Computed values

crystal & symmetry & functional & remark & result \\
\hline
Ag$_{3}$PSe$_{4}$ & Pmn2$_{1}$ & r²SCAN & signs depend on the cell's orientation & piezoelectric stress coefficient (e15) 0.01 C/m²; piezoelectric stress coefficient (e24) 0.15 C/m²; piezoelectric stress coefficient (e31) 0.00 C/m²; piezoelectric stress coefficient (e32) 0.18 C/m²; piezoelectric stress coefficient (e33) -0.37 C/m² \\
Ga$_{4}$SrO$_{7}$ & Pmn2$_{1}$ & r²SCAN & signs depend on the cell's orientation & piezoelectric stress coefficient (e15) 0.27 C/m²; piezoelectric stress coefficient (e24) 0.43 C/m²; piezoelectric stress coefficient (e31) 0.20 C/m²; piezoelectric stress coefficient (e32) 0.12 C/m²; piezoelectric stress coefficient (e33) 2.05 C/m² \\
RhPdSrO$_{6}$ & P312 & r²SCAN and HSE06 & signs depend on the cell's orientation & piezoelectric stress coefficient (e14) -0.18 C/m²; piezoelectric stress coefficient (e22) -0.13 C/m² \\
CdAg$_{2}$SiTe$_{3}$Se & Cm & r²SCAN+rVV10 and r²SCAN & signs depend on the cell's orientation & piezoelectric stress coefficient (e31) -0.13 C/m²; piezoelectric stress coefficient (e32) 0.11 C/m²; piezoelectric stress coefficient (e33) -0.03 C/m²; piezoelectric stress coefficient (e35) 0.01 C/m² \\
LaSrAsTe & R3m & r²SCAN+rVV10 and r²SCAN & signs depend on the cell's orientation & piezoelectric stress coefficient (e15) -0.16 C/m²; piezoelectric stress coefficient (e22) 0.09 C/m²; piezoelectric stress coefficient (e31) -0.06 C/m²; piezoelectric stress coefficient (e33) 0.08 C/m² \\
Bi$_{2}$BaF$_{12}$ & P1 & r²SCAN+rVV10 and r²SCAN & signs depend on the cell's orientation & piezoelectric stress coefficient (e31) -0.14 C/m²; piezoelectric stress coefficient (e32) 0.00 C/m²; piezoelectric stress coefficient (e33) -0.29 C/m²; piezoelectric stress coefficient (e34) 0.20 C/m²; piezoelectric stress coefficient (e35) 0.37 C/m²; piezoelectric stress coefficient (e36) -0.08 C/m² \\
C$_{4}$H$_{8}$ClLiO$_{2}$ & P2$_{1}$2$_{1}$2$_{1}$ & r²SCAN+rVV10 and r²SCAN & signs depend on the cell's orientation & piezoelectric stress coefficient (e14) 0.00 C/m²; piezoelectric stress coefficient (e25) 0.00 C/m²; piezoelectric stress coefficient (e36) -0.01 C/m² \\
N2O3 & P212121 & r²SCAN+rVV10 and r²SCAN & signs depend on the cell's orientation & piezoelectric stress coefficient (e14) 0.13 C/m²; piezoelectric stress coefficient (e25) -0.19 C/m²; piezoelectric stress coefficient (e36) -0.08 C/m² \\